Computed values

| Formula | Case | Theory | Remark | Stable charge state with the Fermi level at the VBM of orthorhombic Hf$_{0.5}$Zr$_{0.5}$O$_2$ [e] | Stable charge q for E$_F$ at the CBM of orthorhombic Hf$_{0.5}$Zr$_{0.5}$O$_2$ [e] |
|---|---|---|---|---|---|
| single oxygen vacancy near the interface between (100)-oriented orthorhombic Hf$_{0.5}$Zr$_{0.5}$O$_2$ and the amorphous Al$_2$O$_3$ beneath it | 5.1 Å from interface 2 in a-Al$_2$O$_3$, coordinated by 3 Al | r2SCAN | one site in one model; shallow levels aren't counted; a lower structure may be missing | 2 | 0.00 |
| oxygen interstitial near the interface between orthorhombic Hf$_{0.5}$Zr$_{0.5}$O$_2$(100) and amorphous SiO$_2$ | 0.1 Å into the orthorhombic Hf0.5Zr0.5O2 from interface 1, bonded to 2 Hf + 1 Zr at charge +1, bonded to 1 Hf + 1 Si + 1 Zr at charge -2 | HISS | one site in one model; shallow levels aren't counted; the defect moves or rebonds away from this site | 1 | -2 |